Computed values

The etch step (*Ge)2(*GeI)GeI + H2O(g) → (*Ge)2(*GeI)Ge(OH) + HI(g) (H2O replacing I) on I-terminated Ge(100)-(2×1) (one I per dimer atom) (1.28 nm² supercell) was studied in r²SCAN+rVV10 (remark: its k-points omit Γ, so the gap may be too wide), where its E_LUMO − E_vac of the slab (after the step, any gaseous product desorbed) equals -4.39 eV. The reaction AsH2C(CH3)3(g) + Cl* → AsHC(CH3)3* + HCl(g) (exchange with a surface group; the molecule's H atom bonds to the surface group's Cl atom, and the rest of the molecule stays on the surface) at a surface Ga atom on otherwise clean GaP(001)-2×4, mixed-dimer model (H on an adjacent P atom, 2.36 nm² surface cell) was studied in r²SCAN+rVV10 (remark: its k-points omit Γ, so the gap may be too wide), where its E_LUMO of the reacted slab vs. vacuum (any gas-phase product removed) equals -3.39 eV. Within HSE06-D3(BJ)//r²SCAN+rVV10, the reaction Ge-O-H* + TiCl4 → Ge-O-TiCl3* + HCl (next cycle's ligand exchange; following O-H* + GeCl4 → O-GeCl3* + HCl and then O-GeCl3* + H2O → O-GeCl2(OH)* + HCl and then O-GeCl2(OH)* + H2O → O-GeCl(OH)2* + HCl and then O-GeCl(OH)2* + H2O → O-Ge(OH)3* + HCl; the grafted Ge is bonded to one O of the surface) on α-cristobalite SiO2(101) with 4.9 single silanols per nm² (1.63 nm² cell) is found to have an E_LUMO of the reacted slab vs. vacuum (any gas-phase product removed) of -3.94 eV. The reaction N-H* + SiMe4 → N-SiMe3* + CH4 (first ligand exchange) on β-Si3N4(0001) terminated with 6.0 NH2 and 6.0 NH groups per nm² (1.50 nm² surface cell) was studied in HSE06-D3(BJ)//r²SCAN+rVV10, where its E_LUMO of the reacted slab vs. vacuum (any gas-phase product removed) equals -0.81 eV.